DFT results

1. Hg3CdTe4 [P-43m]: r2SCAN+rVV10 ε′(633 nm) 15, ε_2 at 633 nm 11
2. RbCoAsCl6 [C2, monoclinic]: r2SCAN+U+rVV10 μ_0M 0.14 T
3. Fr3PaSe8 [I-42m, tetragonal]: r2SCAN+rVV10 E_hull 0.0 meV per atom, mass density 5.76 g/cc, formation enthalpy with spin-orbit coupling -1.116 eV per atom
4. YAg2Ga2 [P4/nmm, tetragonal]: r²SCAN width of the hyperbolic frequency range 0.00 eV, average imaginary part of the interband relative permittivity (800–2500 nm) 32
5. CsPO2F2 (cesium difluorophosphate) [Pnma, orthorhombic]: HSE computed direct band gap 7.28 eV, computed band gap with SOC 7.25 eV
6. Sc2SiO4(CO3) [P-1, triclinic]: r²SCAN E_g (r2SCAN, no SOC) 4.33 eV
7. MgInRhO4 [P4_122, tetragonal]: r²SCAN mean Bader effective charge Q_B of Mg 1.75 e, mean Bader effective charge Q_B of In 1.93 e, mean Bader effective charge Q_B of Rh 1.33 e, mean Bader effective charge Q_B of O -1.25 e
8. BaPt2GaSn [P4/nmm]: r²SCAN DOS at the Fermi level (SOC included) 0.64 per eV per atom